Calculated properties

Calculations on Cd4BeTe5 [I-4] with r2SCAN+rVV10 yield a largest principal value of the r2SCAN BTE lattice thermal conductivity tensor at room temperature of 3.80 W/(m·K).
With r2SCAN+rVV10, we obtain for the (410) CaFe2O4-type SrIn2O4 surface a surface energy γ of 1.48 J/m2.